Calculated properties

Within DFT-PBEsol, neutral Ge on the Sn site (GeSn) in SnSi₃CGe₃ (P3m1) (32-atom cell, from the pure elements) is found to have a defect formation energy of 0.50 eV.

Within DFT-r2SCAN, a neutral Se vacancy in Pb4S3Se (R-3m) (32-atom cell, from the pure elements) (remark: doubtful: it includes the strain energy of another functional's geometry) is found to have a defect formation energy of 2.50 eV.

A neutral interstitial Li atom (Liᵢ) in zinc-blende ScN (32-atom cell) was studied in DFT-PBE, where its largest displacement of a host atom equals 0.112 Å.

Within PET-MAD-S 1.6 (machine-learned potential), AgCuBr₂ (R3m) is found to have an enthalpy of formation of -0.45 eV/atom.

Within rev-vdW-DF2, PdNiSi4 (R-3m) is found to have a theoretical band gap of 0.00 eV.

ordered Bi₂S₁.₅Te₁.₅ (Cm) was studied in DFT-PBEsol, where its direction-averaged hole mass mh (harmonic mean) equals 0.524 m0.

Neutral Ge on the Sb site (GeSb) in ScGe₂SbTe₅ (P3m1) (36-atom cell, from the pure elements) was studied in rev-vdW-DF2, where its defect formation energy equals 0.02 eV.

A neutral Al-site vacancy (VAl) (site 2 of 2) in ScGaAlN₃ (P3m1) (36-atom cell) was studied in PW91 (remark: doubtful: the moment doesn't fit the electron count, so bands are partly filled on this k-mesh), where its net spin magnetic moment per cell equals 2.75 μB and its maximum spin magnetic moment on a single atom equals 0.495 μB.

Within r2SCAN0, Sn substituting for Al (site 5 of 8) in Al8Se5S3 (P3m1) (1 in 24) (remark: doubtful) is found to have a net spin magnetic moment per cell of 1 μB.

Within WC, SnSi₅C₃Ge₃ (P3m1) is found to have a density of states within about 0.4 eV of the Fermi energy of 0.128 states/eV per atom.

Within DFT (LDA), the (010) brookite TiO₂ surface (13.9 Å film) is found to have a surface formation energy of 1.35 J m-2. In the lab, TiO2 (brookite, Pbca) shows a mean surface energy of 1 J/m² (calorimetry).

Y₂ScIn₃Al₂N₈ (Pm) was studied in vdW-DF, where its direction-averaged hole mass mh (harmonic mean) equals 0.702 m0.

Within DFT-r2SCAN, Nb substituting for Zr in HfZrN (Pmn21) (1 in 8) is found to have a substitution energy of 0.55 eV.

LaHg (P4/mmm) (under +3% of biaxial strain in the (001) plane) was studied in DFT-PBEsol, where its a equals 3.957 Å and its unit-cell parameter c equals 3.657 Å.

Within HSE06@PBE, the (101̄0) hexagonal GaP surface (6.7 Å film) is found to have a VBM depth below vacuum of 5.78 eV. As measured, GaP (F-43m) has an ionisation energy of 6.05 eV.

Within PBE+D3(BJ), a nanosheet of ordered W₀.₅Mo₀.₅Se₂ (C2/m) (2 layers) is found to have an average nearest-neighbor distance of 2.530 Å, a thickness between the outermost atoms of 9.753 Å and an average spacing between adjacent layers of 6.391 Å.

In substituting for Mo in WMoTe4 (P-6m2) (under -1.5% of biaxial strain in the (0001) plane, 1 in 4) was studied in rev-vdW-DF2, where its a equals 3.496 Å, its unit-cell parameter c equals 14.65 Å, its doped-site bond distance d_avg, averaged over the 6 nearest neighbours equals 2.928 Å and its per-atom volume change ΔV/V0 equals 3.453 %.

Substitutional Au on the Co site (AuCo) (4-fold site) in Ti₄Co₇Ge₆ (Im3̄m) (14.3% Au) was studied in DFT-PBE, where its a equals 7.775 Å, its doped-site bond distance d_avg, averaged over the 4 nearest neighbours equals 2.549 Å and its per-atom volume change ΔV/V0 equals 4.660 %.

Within DFT-PBE, a (001) film of Ag2CuAl2 (about 9 Å thick ({110} on the underlying tetragonal axes), with Pt for the outermost Ag) is found to have a theoretical band gap of 0.00 eV.

Within DFT-r2SCAN, ordered Ba₁.₅Sr₀.₅S₃ (Imm2) is found to have an average distance from Sr to its 5 nearest neighbors of 3.075 Å.

YSi2NbO8 (I-4) was studied in DFT-HSE06, where its theoretical largest energy gap near the Fermi level equals 4.213 eV and its theoretical energy gap between occupied and unoccupied states equals 4.213 eV.

Within DFT-PBEsol, the (110) rock-salt BaO surface (5.9 Å film) is found to have a surface formation energy of 1.04 J m-2.

Within DFT (LDA), the (112̄0) ordered Cd₀.₅Zn₀.₅S surface (R3m) (3.9 Å film) is found to have a VBM depth below vacuum of 6.29 eV.

the (0001) Au₂InGa₂ surface (P6₃/mmc) (12.8 Å film) was studied in DFT-PBEsol, where its surface formation energy equals 0.81 J m-2.